{"compound": "ordered BeGeAs1.5P0.5", "space_group": "C2, No. 5", "system": "Si_As center", "method": "the study of a defect (r²SCAN, against HSE06's band edges)", "defect's formation energy in mid-gap, under the growth that favours it [eV]": 1.33, "defect's formation energy in mid-gap on its cheapest site, under the growth that favours it [eV]": 1.33}
{"compound": "AsBSi2", "space_group": "I-42d, No. 122", "system": "P_i center", "method": "the study of a defect (r²SCAN, against HSE06's band edges)", "defect's formation energy in mid-gap, under the growth that favours it [eV]": 5.26, "interstitial's formation energy in mid-gap, from its element [eV]": 4.20}
{"compound": "BiSbS3", "space_group": "Pnma", "system": "Hf on Bi's site", "method": "the study of a defect (r²SCAN+rVV10, against HSE06's band edges)", "defect's formation energy in mid-gap, under the growth that favours it [eV]": 0.38}
{"compound": "Pb4Zr3TiO12", "space_group": "I4mm", "system": "interstitial Pb", "method": "the study of a defect (r²SCAN, against HSE06's band edges)", "defect's formation energy in mid-gap, under the growth that favours it [eV]": 2.33, "interstitial's formation energy in mid-gap, from its element [eV]": 2.33}
{"compound": "AuO", "space_group": "C2/m, No. 12", "system": "S_i center", "method": "the study of a defect (r²SCAN+rVV10, against HSE06's band edges)", "defect's formation energy in mid-gap, under the growth that favours it [eV]": 5.58, "interstitial's formation energy in mid-gap, from its element [eV]": 1.08}
{"compound": "ordered In0.75Ga0.25P", "space_group": "P-43m, No. 215", "system": "Pd_In center", "method": "the study of a defect (r²SCAN, against HSE06's band edges)", "defect's formation energy in mid-gap, under the growth that favours it [eV]": 2.21}
{"compound": "Se5Th2", "space_group": "Pbcn, No. 60", "system": "In_Th center", "method": "the study of a defect (r²SCAN, against HSE06's band edges)", "defect's formation energy in mid-gap, under the growth that favours it [eV]": 1.45}
{"compound": "wurtzite cadmium telluride", "space_group": "P6_3mc, No. 186", "system": "Cu_Cd center", "method": "the study of a defect (r²SCAN+rVV10, against HSE06's band edges, with one trapped carrier's self-interaction removed)", "defect's formation energy in mid-gap, under the growth that favours it [eV]": 0.29}
{"compound": "Au2O10Se3", "space_group": "Cmc2_1, No. 36", "system": "Ru_Se center", "method": "the study of a defect (r²SCAN+rVV10, against HSE06's band edges)", "defect's formation energy in mid-gap, under the growth that favours it [eV]": 0.77}
{"compound": "ordered Ga0.5Al0.5Sb", "space_group": "P-4m2, No. 115", "system": "Cl_i center", "method": "the study of a defect (r²SCAN+rVV10, against HSE06's band edges)", "defect's formation energy in mid-gap, under the growth that favours it [eV]": 2.61, "interstitial's formation energy in mid-gap, from its element [eV]": 0.29}
{"compound": "4H-SnS2", "space_group": "P63mc", "system": "Co on Sn's site", "method": "the study of a defect (r²SCAN+rVV10, against HSE06's band edges)", "defect's formation energy in mid-gap, under the growth that favours it [eV]": 1.08}
{"compound": "ordered Mg0.75Hg0.25S", "space_group": "P-43m, No. 215", "system": "Na_Hg center", "method": "the study of a defect (r²SCAN, against HSE06's band edges, with one trapped carrier's self-interaction removed)", "defect's formation energy in mid-gap, under the growth that favours it [eV]": 0.75}
{"compound": "ordered Ga0.125Al0.875N", "space_group": "Cm, No. 8", "system": "Pd_Al center", "method": "the study of a defect (r²SCAN, against HSE06's band edges)", "defect's formation energy in mid-gap, under the growth that favours it [eV]": 6.22}
{"compound": "As3SbTe6", "space_group": "P2_1/m, No. 11", "system": "Na_i center", "method": "the study of a defect (r²SCAN+rVV10, against HSE06's band edges)", "defect's formation energy in mid-gap, under the growth that favours it [eV]": 0.52, "interstitial's formation energy in mid-gap, from its element [eV]": -1.33}
{"compound": "N4WZn3", "space_group": "Pmn2_1, No. 31", "system": "vanadium-for-tungsten substitution", "method": "the study of a defect (r²SCAN, against HSE06's band edges)", "defect's formation energy in mid-gap, under the growth that favours it [eV]": 1.25, "defect's formation energy in mid-gap on its cheapest site, under the growth that favours it [eV]": 1.25}
{"compound": "In2AlSb3", "space_group": "I-4m2", "system": "interstitial Ag", "method": "the study of a defect (r²SCAN+rVV10, against HSE06's band edges)", "defect's formation energy in mid-gap, under the growth that favours it [eV]": 1.19, "interstitial's formation energy in mid-gap, from its element [eV]": 1.19}